First-principles data

Q: What does LAK on r2SCAN geometries give for an O atom (bonded to 2 In and 2 Ga; 2.81 Å from the defect) at an O vacancy holding one H (charge +1; as H on metal; the missing O was bonded to 2 Ga and 1 Zn; nearest metals Ga at 1.8 Å, Zn at 1.9 Å, Ga at 2.6 Å, Ga at 2.7 Å and Ga at 3.7 Å) in a-In–Ga–Zn–O with cation ratio In:Ga:Zn = 2:1:1 (remark: such values missed their lab check; a learned potential made the glass)?
A: The ¹⁷O quadrupolar coupling constant C_Q is -2.58 MHz.

Q: What does HSE06 on r2SCAN geometries give for an O atom (bonded to 3 In and 1 Ga; to 3 In without the defect; 3.38 Å from the defect) at an O vacancy (charge +2; the missing O was bonded to 3 In and 1 Ga; nearest metals Ga at 1.9 Å, In at 2.3 Å, In at 2.5 Å, In at 2.5 Å and In at 3.4 Å) in amorphous In-Ga oxide (In:Ga = 3:1) (remark: such values missed their lab check; a learned potential made the glass; includes a lasting rearrangement of the glass)?
A: The ¹⁷O quadrupolar coupling constant C_Q is -1.89 MHz.

Task: estimate the HSE06 on r2SCAN geometries result for an O atom (bonded to 2 In and 2 Zn; 3.19 Å from the defect) at an O vacancy (charge 0; the missing O was bonded to 2 In and 2 Zn; nearest metals In at 1.5 Å, Zn at 2.3 Å, In at 2.3 Å, Zn at 3.3 Å and Ga at 3.4 Å) in amorphous InGaZnO₄ with a low mass density of 5.24 g cm⁻³ (remark: such values missed their lab check; a learned potential made the glass).
Answer: ¹⁷O quadrupolar coupling constant C_Q -2.17 MHz

Task: estimate the r²SCAN result for an O atom (bonded to 3 In and 1 Zn at 2.10 to 2.25 Å) in a-In–Ga–Zn–O with cation ratio In:Ga:Zn = 10:1:1 (defect-free quenched configuration #3) (remark: such values missed their lab check; a learned potential made the glass).
Answer: ¹⁷O quadrupolar coupling constant C_Q 2.71 MHz and η (EFG) 0.88

Task: estimate the r²SCAN result for an O atom (bonded to 4 In; 3.14 Å from the defect) at an O vacancy (charge 0; the missing O was bonded to 2 In and 1 Ga; nearest metals In at 1.7 Å, In at 1.7 Å, Ga at 2.6 Å, Ga at 3.1 Å and Ga at 3.3 Å) in a-InGaO (In:Ga = 2:1) (remark: such values missed their lab check; a learned potential made the glass; it may ionize in a larger cell).
Answer: ¹⁷O quadrupolar coupling constant C_Q 2.61 MHz and η (EFG) 0.78

Q: What does r²SCAN give for an O atom (of a hydroxyl; neighbours In at 2.17 Å (which has 5 O), In at 2.32 Å (6 O), In at 2.34 Å (6 O); H at 0.974 Å; 0.97 Å from the defect) at interstitial H (charge +1; as a hydroxyl; nearest metals Zn at 2.4 Å, In at 2.4 Å, In at 2.7 Å, In at 2.8 Å and In at 3.0 Å) in a-In–Ga–Zn–O with cation ratio In:Ga:Zn = 4:2:3 (remark: such values missed their lab check; a learned potential made the glass)?
A: The ¹⁷O quadrupolar coupling constant C_Q is -6.42 MHz and the η (EFG) is 0.23.

Task: estimate the r²SCAN result for an O atom (bonded to 2 In and 2 Zn; 3.37 Å from the defect) (the higher in coupling of 2 such) at an O vacancy holding one H (charge +1; as H on metal; the missing O was bonded to 3 In; nearest metals In at 2.1 Å, In at 2.2 Å, In at 2.6 Å, Zn at 3.3 Å and Zn at 3.5 Å) in amorphous In-Ga-Zn oxide (In:Ga:Zn = 3:1:2) (remark: such values missed their lab check; a learned potential made the glass; the sign means little, as η is near 1).
Answer: ¹⁷O quadrupolar coupling constant C_Q 2.24 MHz and η (EFG) 0.95

Task: estimate the r²SCAN result for an O atom (bonded to 3 Ga; 3.27 Å from the defect) at an O vacancy (charge 0; the missing O was bonded to 3 Ga; nearest metals Ga at 1.5 Å, Ga at 1.6 Å, Ga at 2.3 Å, In at 3.1 Å and Ga at 3.4 Å) in a-InGaO (In:Ga = 1:5) (remark: such values missed their lab check; a learned potential made the glass).
Answer: ¹⁷O quadrupolar coupling constant C_Q 4.58 MHz and η (EFG) 0.29

Q: What does LAK on r2SCAN geometries give for an O atom (bonded to 1 In and 3 Zn at 1.96 to 2.10 Å) in a-InZnO (In:Zn = 1:3) (defect-free quenched configuration #2) (remark: such values missed their lab check; a learned potential made the glass)?
A: The ¹⁷O quadrupolar coupling constant C_Q is 3.23 MHz.

Q: What does r²SCAN give for an O atom (bonded to 3 Ga at 1.90 to 1.98 Å) in a-GaZnO (Ga:Zn = 5:1) (defect-free quenched configuration #2) (remark: such values missed their lab check; a learned potential made the glass)?
A: The ¹⁷O quadrupolar coupling constant C_Q is 5.86 MHz and the η (EFG) is 0.26.

Q: What does HSE06 on r2SCAN geometries give for an O atom (bonded to 3 In and 1 Ga; 3.37 Å from the defect) at interstitial H (charge +1; as a hydroxyl; nearest metals Ga at 2.4 Å, In at 2.7 Å, Ga at 2.8 Å, In at 2.9 Å and In at 3.1 Å) in a-InGaO (In:Ga = 1:1) (remark: such values missed their lab check; a learned potential made the glass; includes a lasting rearrangement of the glass)?
A: The ¹⁷O quadrupolar coupling constant C_Q is 1.78 MHz.

Q: What does r²SCAN give for an O atom (bonded to 2 In and 2 Zn; 2.34 Å from the defect) at interstitial H (charge -1; as H on metal; nearest metals In at 1.8 Å, Zn at 1.9 Å, In at 2.3 Å, Ga at 2.5 Å and Zn at 3.4 Å) in a-In–Ga–Zn–O with cation ratio In:Ga:Zn = 5:1:3 (remark: such values missed their lab check; a learned potential made the glass; usually not the lowest form at this charge)?
A: The ¹⁷O quadrupolar coupling constant C_Q is 2.56 MHz and the η (EFG) is 0.45.